First-principles data

Task: estimate the r2SCANh result for AgCu15Zn8Si8S32 (space group P1).
Answer: formation energy -0.72 eV/atom

Task: estimate the HSEsol result for Sn6SiO8 (space group #186).
Answer: formation energy -1.60 eV/atom

Q: What does rev-vdW-DF2 give for HfTe3 (space group #11)?
A: The formation energy is -0.62 eV/atom.

Q: What does r2SCAN give for Sr2VCl6 (space group P21/c)?
A: The formation energy is -2.47 eV/atom.

Q: What does r2SCAN+U+rVV10 give for GdCuO2 (space group R-3m)?
A: The formation energy is -2.56 eV/atom.

Q: What does r2SCAN give for Ti8N5 (space group #115)?
A: The formation energy is -1.58 eV/atom.

Q: What does r2SCAN give for Na3W2N5 (space group #80)?
A: The formation energy is -0.59 eV/atom.

Task: estimate the HSE06 result for Ti2SnO6 (space group C2/m).
Answer: formation energy -2.62 eV/atom

Q: What does r2SCAN+rVV10 give for Sc4GaTe (space group P4/nmm)?
A: The formation energy is -0.71 eV/atom.

Q: What does r2SCAN give for Hf2GeP (space group P63/mmc)?
A: The formation energy is -1.04 eV/atom.

Task: estimate the r2SCAN+D4 result for Pt3Se4 (space group #166).
Answer: formation energy -0.39 eV/atom

Task: estimate the r2SCAN+U result for Fe17Ti11O42 (space group #1).
Answer: formation energy -2.39 eV/atom

Task: estimate the r2SCAN+rVV10 result for Sc3RhAl3Ge2 (space group P-62m).
Answer: formation energy -0.94 eV/atom

Q: What does r2SCAN give for Ba2Sc2O5 (space group #12)?
A: The formation energy is -3.38 eV/atom.

Task: estimate the r2SCAN result for Ac (space group Fm-3m).
Answer: formation energy 0.00 eV/atom

Task: estimate the r2SCAN+rVV10 result for HfZr3N2 (space group #164).
Answer: formation energy -1.40 eV/atom